We ran r²SCAN on the V(Ni)⁰ defect in ZrNiInSe3 in Cmcm, orthorhombic (36-atom cell, chemical potentials of the pure elements) and found that its energy of formation is 0.46 eV. When the V(Te)⁰ defect (site 3 of 8) in HfZr2PtTe8 in P3m1, trigonal (36-atom cell, chemical potentials of the pure elements) is calculated with HSE06+D3(BJ) (remark: doubtful: it includes the strain energy of another functional's geometry), the energy of formation is 3.44 eV. We ran PET-OMAD-S (machine-learned potential) on the V(Sb)⁰ defect in a sheet of SbSe2 (48-atom supercell, Se-rich conditions) and found that its energy of formation is 2.07 eV. When a neutral As-on-P antisite (site 1 of 4) in In5GaP4As2 in P3m1 (36-atom cell, from the pure elements) is calculated with GGA-PBEsol, the energy of formation is 0.07 eV. We ran GGA-PBEsol on the Au(Mg)⁰ defect (site 1 of 2) in Mg2Au in Pnma, orthorhombic (24-atom supercell, Au-rich conditions) and found that its energy of formation is -0.93 eV. We ran r²SCAN on the V(Ga)⁰ defect (site 1 of 2) in InGa2Al2P5 in Cm, monoclinic (30-atom cell, chemical potentials of the pure elements) and found that its energy of formation is 5.16 eV. When the V(Y)⁰ defect (14-fold site) in Y3RhZn2 in P4/mmm, tetragonal (24-atom cell, chemical potentials of the pure elements) is calculated with LDA (remark: doubtful: it includes the strain energy of another functional's geometry), the energy of formation is 2.79 eV. We ran LDA on the V(Al)⁰ defect (next to 8 Al, 3 Nb and 1 W) in TiNb2WAl12 in Cmm2, orthorhombic (48-atom cell, chemical potentials of the pure elements) (remark: doubtful: it includes the strain energy of another functional's geometry) and found that its energy of formation is 1.96 eV. When the Co(Sr)⁰ defect in Sr2CoGe2O7 in P-42_1m, tetragonal (48-atom cell, chemical potentials of the pure elements) is calculated with HSE, the energy of formation is 5.17 eV. When the I(S)⁰ defect (site 1 of 2) in ZrS2I2 in C2/m, monoclinic (30-atom cell, chemical potentials of the pure elements) is calculated with r2SCAN+D3(BJ), the energy of formation is 0.88 eV. We ran r²SCAN on a neutral Ca-on-Zr antisite in CaZrCu2 in P4/mmm (32-atom cell, from the pure elements) and found that its energy of formation is 0.30 eV. When the As(Se)⁰ defect (site 1 of 2) in Y4SbAsSe2 in P2/m, monoclinic (32-atom cell, chemical potentials of the pure elements) is calculated with PET-MAD-S 1.6 (machine-learned potential), the energy of formation is 0.49 eV.